Computed values

formula, case, method, remark, result
α-cristobalite SiO2(101) with 4.9 single silanols per nm², "band of the Si-O stretch of OH bonded to Si (mixed with the bend of CH bonded to two C and Hf; the lower in wavenumber of 2 such; 2 modes per cell) at the reacting site after the step O-H* + HfCp(NMe2)3 → O-Hf(C5H5)(NMe2)2* + HNMe2, 1.6 nm² cell", r²SCAN+rVV10, the product may have lower forms, mean length of the stretching bonds 1.630 Å; Cartesian force constant between the bond's two atoms (along the bond) 25.9 eV/Å²; share of the named motion in the band 53 %
amorphous InGaZnO4 with 6.9 OH per nm², "band of the Zn-O stretch of OH bonded to two Zn (one mode per cell) at the reacting site after the step O-AlCl2* + H2O → O-AlCl(OH)* + HCl (earlier: AlCl3 monomer binds at O-H and loses Cl as HCl), 1.2 nm² cell", r²SCAN+rVV10, "one small patch, and a learned potential made the glass; the product may have lower forms", mean length of the stretching bonds 2.015 Å